Calculated properties

HSE06 run on KRb2Nb3O9 in P3m1, #156 (remark: doubtful: it includes the strain energy of another functional's geometry) finished: energy of mixing from KNbO3 and RbNbO3 in the R3m structure = 2.364 meV/atom